Simulation summary

3R-lithium titanium disulfide | DFT-r2SCAN | max. atomic moment 0.76 Bohr magnetons | saturation magnetization 0.00 T | unsigned degree of spin polarisation at EF 0.00 % | ferromagnetic stabilization energy relative to the lowest competing magnetic order -4 meV per magnetic atom
Re2CrTi (Fm-3m) | DFT-r2SCAN | volume 13.9 Å^3/atom
silicon carbide (R-3m) | HSE06 with spin-orbit coupling where it matters, at 300 K | HSE06 density-of-states hole mass mdh 1.45 m_0
SrNi6Al6TiO18 (R-3) | r²SCAN+U | total magnetic moment per atom 0.00 μB/atom
W5Si3Te3Se7S6 (Pm) | r²SCAN+rVV10 | total magnetic moment per atom 0.00 μB/atom
SnSr3S4 (R3m) | DFT-r2SCAN | modulus of elasticity in shear 25 GPa | modulus of elasticity 64 GPa
Nb7Li3O19 (P6_3) | DFT-HSE06 | total magnetic moment per atom 0.00 μB/atom
PbSr2(0001) surface (P6_3/mmc) | DFT-r2SCAN | surface energy σ 0.54 J/m²
BaY3O2F9 (P-6m2) | r²SCAN+rVV10 | calculated band gap Eg 4.85 eV
AlMo3Zr2 (P6_3/mmc), spin-orbit: if heavy | isotropic Eliashberg theory in r²SCAN | superconducting transition temperature from isotropic Eliashberg theory 2.1 K
SnSb2 (P-3m1) | DFT-PBEsol | incompressibility 60 GPa
Ta2Sr3Si2N8 (Pca2_1) | DFT-r2SCAN | volume 15.7 Å^3/atom
CdZnBr4 (I41cd), temperature: 300 | Boltzmann equation in r²SCAN | isotropic average of the lattice thermal conductivity tensor at 300 K (Boltzmann transport, r2SCAN meta-GGA) 0.21 W/m·K | worst-direction phonon thermal conductivity kph at 300 K (Boltzmann transport, r2SCAN) 0.19 W/m·K | max/min LTC anisotropy at 300 K (DFT-r2SCAN + BTE) 1.41 | mean fractional phonon linewidth ⟨Γ/ω⟩ at T = 300 K from r²SCAN 6.1 % | wave-like tunneling fraction of the lattice thermal conductivity at 300 K calculated with r2SCAN 57 %
Na3Se4 (P1) | r²SCAN+rVV10 | incompressibility 24 GPa
GaSbTe (Pnma) | DFT-r2SCAN | formation energy -0.31 eV atom⁻¹
Hf3MgS6 (I4_1/amd) | r²SCAN+rVV10 | degree of current spin polarization (negative when minority-spin dominated) 0.00 % | root mean square Fermi velocity 3.10 10⁵ m/s | minimum directional plasma frequency 2.34 eV | ρλ product 30.1 10⁻¹⁶ Ω m² | ρλ figure of merit along the optimum axis 29.5 10⁻¹⁶ Ω m² | resistivity–mean free path product along the least favorable axis 31.3 10⁻¹⁶ Ω m²
CoFeB(301) surface (Fmmm) | DFT-r2SCAN | work function Φ 4.81 eV
GaIrSi (Cmce), temperature: 300 | Boltzmann equation in PET-MAD, on a structure that the potential relaxed and DFT didn't | Tr(κL)/3 at 300 K (BTE, ML interatomic potential) 5.08 W/m·K | largest principal value of the lattice thermal conductivity tensor at 300 K (machine learning interatomic potential, phonon BTE) 5.15 W/m·K | κL along the lowest-κ direction at 300 K (MLIP, BTE) 4.98 W/m·K | κL,max/κL,min at 300 K (MLIP, BTE) 1.03 | average isotopically pure lattice thermal conductivity at 300 K (BTE, machine-learning potential) 5.12 W/m·K | avg. phonon linewidth/frequency (300 K, BTE, ML potential) 1.20 %
Zn2CdRb2GeTe6 (C2/c), temperature: 300 | Boltzmann equation in r²SCAN | isotropic average of the lattice thermal conductivity tensor at 300 K (Boltzmann transport, r2SCAN meta-GGA) 0.30 W/m·K | worst-direction phonon thermal conductivity kph at 300 K (Boltzmann transport, r2SCAN) 0.21 W/m·K | max/min LTC anisotropy at 300 K (DFT-r2SCAN + BTE) 1.65 | mean fractional phonon linewidth ⟨Γ/ω⟩ at T = 300 K from r²SCAN 5.2 % | wave-like tunneling fraction of the lattice thermal conductivity at 300 K calculated with r2SCAN 50 %
TiSeO4 (Pna2_1) | DFT-HSE06 | calculated smallest direct gap 3.90 eV
ordered BeGe0.5Si0.5P2 (Pc) | DFT-r2SCAN | modulus of elasticity in shear 74 GPa | modulus of elasticity 175 GPa
hafnium pyrovanadate (R-3) | r²SCAN+U+rVV10 | calculated band gap Eg 3.19 eV
In2Y3Ca2RbTe8 (C2/m) | DFT-r2SCAN | incompressibility 35 GPa
TaZrLaO6 (P312) | PBE0 | formation energy -3.43 eV atom⁻¹